| crystal | symmetry | system | method | remark | result |
|---|---|---|---|---|---|
| hydroxylated alpha-phase Al2O3 (0001) with 15.3 × 10¹⁴ bridging OH groups per cm² | - | surface O atom (bonded to H and 2 Al, and to Hf of the adsorbate; donating an H bond to N; level with the adsorbate-free surface's top heavy atom) beside the adsorbed product of the step O-H* + O-Hf(NEtMe)3* → (O)2Hf(NEtMe)2* + HNEtMe (earlier: Hf(NEtMe)4 binds at O-H and loses NEtMe as HNEtMe), adsorbed at a surface density of 0.73 × 10¹⁴ per cm² | r2SCAN ΔSCF on r2SCAN+rVV10 geometries | its lab check passed, but had no case like this; the product may have lower forms | O 1s core-level binding energy (CLBE, from the surface's pre-adsorption vacuum level, aligned to one measured peak) 535.87 eV; O 1s binding energy shift relative to the substrate peak 1.63 eV; ΔBE_initial(O 1s) vs. substrate peak 1.29 eV; core-hole screening contribution to the O 1s BE shift relative to the substrate signal 0.34 eV |
| Ru(0001) (clean surface) | - | reaction Ru(dmbd)(CO)3 → Ru(dmbd)(CO)2* + CO* (Ru(dmbd)(CO)3 = tricarbonyl(2,3-dimethylbutadiene)ruthenium) at a full inhibitor layer of acetylacetone (enol) (bound by Hacac → C5H7O2* + ½ H2; 2.5 per nm²), supercell area 1.57 nm², p_gas = 10 Pa | transition-state theory on r2SCAN+rVV10 | not checked against measurements; from a constrained structure, not a true saddle; the inhibitors move aside, over an unknown barrier; the top may be a constrained point on the way into the layer; with estimated vibrations | log10(r_net / s⁻¹) per site at 150 °C, competing reactions neglected -15.6; log10(r_net / s⁻¹) per site at 250 °C, competing reactions neglected -13.1; log10(r_net / s⁻¹) per site at 350 °C, competing reactions neglected -11.3 |
| amorphous In-Ga-Zn-O (In:Ga:Zn = 3:1:1) | - | O atom (neighbours In at 2.15 Å (which has 5 O), In at 2.25 Å (6 O), In at 2.27 Å (6 O), In at 2.52 Å (6 O); 2.76 Å from the defect) at interstitial H (charge -1; as H on metal; nearest metals Zn at 1.7 Å, In at 1.9 Å, In at 3.0 Å, In at 3.3 Å and Ga at 3.4 Å) | HSE06 on r2SCAN geometries | such values missed their lab check; a learned potential made the glass; usually not the lowest form at this charge | ¹⁷O quadrupolar coupling constant C_Q 3.47 MHz; asymmetry parameter η of the electric field gradient tensor 0.31 |
| gaseous MoO2(NH2) | - | name: amidodioxomolybdenum | ωB97M-V without VV10//ωB97X-D3(BJ) | not checked against measurements | mean static electronic polarisability 8.15 Å³ |
| Si-substituted Pca2₁ HfO2, 6.25% of cation sites | - | (111) film, 0% biaxial strain, Hf30Si2O64 SQS cell, homogeneous polarization switching via the tetragonal phase | r2SCAN+rVV10 | this method missed its lab check; the tetragonal structure is distorted; real films switch at far lower fields | ideal coercive field from the steepest point of the switching energy profile, forward 10.6 MV/cm; backward intrinsic coercive field (maximum-slope estimate from the switching path) 8.2 MV/cm |
| Si-I | - | Li in an interstitial position, under the most favourable growth conditions for the dopant, Δμ_Li = -0.42 eV relative to the elemental phase | r2SCAN with HSE06 band edges + a hydrogenic model with r2SCAN's band mass | a lower state may be missing; not checked against measurements | ΔEf(q = 0) with the Fermi energy at the VBM 0.91 eV |
| a free-standing (100) film of 6 cation layers cut from antipolar orthorhombic (Pbca) HfO2 | - | indexed on a 10.0 × 5.2 × 5.0 Å cell, with 1 × (O added as a peroxide) on each face per 26 Å² cell | r2SCAN+rVV10 | not checked against measurements | mean cation q_Bader (cation layer 1 from the surface, two-face average) 2.62 e; mean cation q_Bader (cation layer 2 from the surface, two-face average) 2.66 e; mean cation q_Bader (cation layer 3 from the surface, two-face average) 2.66 e |
| Co | Fm-3m | Ru on Co's site | RPBE | this method missed its lab check | ΔEf at a hydrostatic volume change ΔV/V0 = -1.5% 69 meV; ΔEf at a hydrostatic volume change ΔV/V0 = +1.5% -64 meV; formation energy relative to the unstrained crystal at -2% biaxial strain in the (111) plane 153 meV; formation energy relative to the unstrained crystal at +2% biaxial strain in the (111) plane -117 meV; ΔE^f (σ ∥ [100], ε = -1%) 13 meV; ΔE^f (σ ∥ [100], ε = +1%) -11 meV |
| Si0.5Ge0.5(100)-(2×1), with one H on each dimer atom | - | etch step (*Ge)2(*SiH)GeH + H2O(g) → (*Ge)2(*SiH)Ge(OH) + H2(g) (H2O replacing H), lateral cell area of 1.22 nm² | HSE06-D3(BJ)//r2SCAN+rVV10 | not checked against measurements; one random arrangement of the alloy | adsorption energy of the unreacted molecule (negative = exothermic) -0.24 eV; energy of reaction between the separated reactants and the separated products 0.13 eV; energy of the adsorbed products relative to the separated reactants, before desorption 0.03 eV; desorption energy of the gaseous reaction product 0.10 eV |
| Cu(111) (clean surface) | - | tetrakis(dimethylamido)hafnium adsorbed on a full inhibitor layer of methanethiol (bound by MeSH → CH3S* + ½ H2; 6.1 per nm²), lateral cell area: 1.48 nm² | transition-state theory on r2SCAN+rVV10 | not checked against measurements; with estimated vibrations | log10 of the molecular desorption rate constant in s⁻¹ at 150 °C 12.5 |
| InGaZnO4 (amorphous, low density, 5.53 g/cm³) | - | O atom (bonded to 1 In, 1 Ga and 1 Zn; 3.16 Å from the defect) at an O vacancy (charge +2; the missing O was bonded to 1 In, 2 Ga and 1 Zn; nearest metals Ga at 2.1 Å, Ga at 2.2 Å, In at 2.5 Å, Zn at 2.8 Å and Ga at 3.7 Å) | r2SCAN meta-GGA | such values missed their lab check; a learned potential made the glass | ¹⁷O quadrupolar coupling constant C_Q 5.45 MHz; asymmetry parameter η of the electric field gradient tensor 0.34 |
| methylated amorphous SiO2 (a model of SiOCH), with 2.8 Si-CH3 and 1.4 OH per nm² | - | reaction O-H* + Ru(EtCp)(dmpd) → O-Ru(EtCp)* + Hdmpd (Ru(EtCp)(dmpd) = (2,4-dimethylpentadienyl)(ethylcyclopentadienyl)ruthenium) at a full inhibitor layer of acetic acid (bound by AcOH + OH* → C2H3O2* + H2O; 0.7 per nm²), 1.45 nm² cell, gas at 10 Pa | transition-state theory on HSE06-D3(BJ)//r2SCAN+rVV10 | not checked against measurements; one patch of a glass that a learned potential made; the slab may have a lower form; with estimated vibrations | kB T² d ln k_des/dT for the gaseous product at 250 °C 1.18 eV; log10(k_des/s⁻¹) of the gaseous product at 250 °C 8.4 |
| a 6-atom W cluster on W(110) | - | lowest form found, unreacted with the surface | r2SCAN+rVV10 | this method missed its lab check | energy gain per atom on clustering of isolated adatoms (positive if clustering is favorable) 0.53 eV; dissociation energy for loss of one atom as an isolated adatom 1.06 eV; excess energy per atom relative to the bulk metal 0.92 eV; average energy per atom needed to remove all atoms of the cluster from the surface to vacuum as free atoms 7.43 eV; splitting energy into 4-atom + 2-atom adsorbed clusters 1.25 eV; splitting energy into 3-atom + 3-atom adsorbed clusters 1.85 eV |
| the aqueous cleavage of the Ge-H bond of Ge(OH)3-H by water | - | 3 further explicit waters, in pure water, associative path | LC-ωPBE-D3(BJ)/SMD//B3LYP-D4 | this method missed its lab check; in ωB97M-V/SMD it lies below a neighboring minimum, so is no barrier from that side | ΔG_TS1 vs. isolated reactants (Ge–O bond making plus 2 H transfers, T = 25 °C) 77.7 kJ mol⁻¹ |
| 2×1-reconstructed clean Ge(001) surface at −1.5% biaxial in-plane strain | - | reaction Ge2H6(g) → GeH3* + GeH3* (dissociative adsorption; the two halves go to facing atoms of two dimer rows) at whichever two nearby dimer atoms give the lowest path (bare Ge and bare Ge), 2.48 nm² slab cell | HSE06-D3(BJ)//r2SCAN+rVV10 | r2SCAN+rVV10 missed its lab check on barriers; a lower path may exist | forward reaction barrier from the adsorbed state 0.53 eV; transition state energy with respect to the isolated reactants -0.21 eV; reverse activation energy 1.45 eV; maximum uphill energy along the reaction pathway, from any state to any later one 0.53 eV |
| AlF2* → AlF* + F* on Rh(111) | - | - | r2SCAN+rVV10//rev-vdW-DF2 | this method puts whole depositions too far uphill; the slab's lower magnetic state isn't used | energy change of the surface reaction, each species adsorbed on its own 1.01 eV |